DFT results

GaMe3 adsorbed on GaN(10-10), with one OH on each top Ga and one H on each top N, coverage 1.01 per nm², intact
functional: r2SCAN+rVV10
net charge of the adsorbed species by Bader partitioning: -0.05 e
VL shift upon adsorption: 0.48 eV

IrO(EtCp) adsorbed on Ir(100)
functional: rev-vdW-DF2
remark: an adsorbate's ring lies on the surface, and has nearly left its metal
net charge of the adsorbed species by Bader analysis: -0.19 e
adsorption-induced work function change at a coverage of one adsorbate per 1.19 nm²: -0.65 eV
highest unscaled harmonic adsorbate frequency ω<sub>max</sub>: 3038 cm⁻¹

SiH<sub>4</sub> adsorbed on Mo(321) with an F precoverage of 10.8 nm⁻², A = 1.11 nm²
functional: rev-vdW-DF2
remark: the layer rearranges into a higher form than its reference, and a lower one may exist; an adsorbed state may be short-lived; it may split as it lands
net charge of the adsorbed species by Bader analysis: -0.46 e
Δφ on adsorption: 0.19 eV
highest unscaled harmonic adsorbate frequency ω<sub>max</sub>: 2182 cm⁻¹

SiH3 adsorbed on Si-terminated NiSi2(111) precovered with 15.6 Si per nm², 1.15 nm² cell
functional: rev-vdW-DF2
remark: the surface itself rearranges; the layer rearranges into a lower form than its reference
net charge of the adsorbed species by Bader analysis: 0.12 e
Δφ on adsorption: -0.33 eV
highest unscaled harmonic adsorbate frequency ω<sub>max</sub>: 2160 cm⁻¹

Cp adsorbed on Al/Cu-terminated θ-CuAl2(101)
functional: rev-vdW-DF2
net charge of the adsorbed species by Bader analysis: -0.61 e
adsorption-induced work function change at a coverage of one adsorbate per 1.41 nm²: -0.25 eV
highest unscaled harmonic adsorbate frequency ω<sub>max</sub>: 3136 cm⁻¹

SiH<sub>3</sub>SiH<sub>2</sub>SiH<sub>2</sub> on Ni/Si-terminated NiSi(111) with 6.9 preadsorbed Cl atoms/nm², A = 1.16 nm²
functional: rev-vdW-DF2
net charge of the adsorbed species by Bader analysis: 0.09 e
Δφ on adsorption: -0.39 eV
highest unscaled harmonic adsorbate frequency ω<sub>max</sub>: 2179 cm⁻¹

Zr(NMe2)4 adsorbed on bare Cu(100), coverage 0.99 per nm², intact
functional: r2SCAN+rVV10
net charge of the adsorbed species by Bader partitioning: 0.01 e
ΔΦ: -1.41 eV

Al(CH3)3 adsorbed on Al/Rh-terminated RhAl(110) precovered with 3.0 PF3 per nm², 1.01 nm² cell
functional: rev-vdW-DF2
remark: a bond is so stretched that an adsorbate may be little more than its pieces; an adsorbed state may be short-lived
net charge of the adsorbed species by Bader analysis: 0.40 e
Δφ on adsorption: -0.16 eV
highest unscaled harmonic adsorbate frequency ω<sub>max</sub>: 3070 cm⁻¹

PtF6 adsorbed on Si-terminated PtSi(011) (axes b < a < c) precovered with 5.1 F per nm², 1.58 nm² cell
functional: rev-vdW-DF2
remark: the surface itself rearranges; an adsorbed state may be short-lived
net charge of the adsorbed species by Bader analysis: -1.73 e
Δφ on adsorption: 0.99 eV
highest unscaled harmonic adsorbate frequency ω<sub>max</sub>: 649 cm⁻¹

Ni(CH<sub>2</sub>CHCH<sub>2</sub>)<sub>2</sub> on Ni-terminated δ-Ni<sub>2</sub>Si(100) (b < a < c setting) with 7.6 H nm⁻² preadsorbed, A = 1.05 nm²
functional: rev-vdW-DF2
net charge of the adsorbed species by Bader analysis: -0.14 e
Δφ on adsorption: -0.90 eV
highest unscaled harmonic adsorbate frequency ω<sub>max</sub>: 3114 cm⁻¹

adsorbed nitrogen atom on a rhodium (111) surface already bearing 1.9 acetylacetonate groups per square nanometer, 1.57 nm² cell, acac: acetylacetonate
functional: rev-vdW-DF2
net charge of the adsorbed species by Bader analysis: -0.70 e
Δφ on adsorption: 0.03 eV
highest unscaled harmonic adsorbate frequency ω<sub>max</sub>: 532 cm⁻¹

W(NtBu)2(NMe2)2 adsorbed on bare Cu2O(111), undissociated, 0.81 molecules/nm²
functional: r2SCAN+rVV10
net charge of the adsorbed species by Bader partitioning: 0.16 e
VL shift upon adsorption: -1.19 eV